First-principles data

At the DFT-r2SCAN level, diffusion of the pair of substitutional Al and a vacancy on Si sites along the (011) twin boundary in MnP-type NiSi (remark: not checked against measurements) shows a segregation energy referenced to the identical defect in bulk NiSi (negative values favor segregation) of -0.28 eV.